With r2SCAN with HSE06 band edges, we obtain for Cu vacancy in CuAlTeS (Cc) an acceptor level (-1/0) above E_v of 0.07 eV and an acceptor level (-1/0) below E_c of 2.41 eV.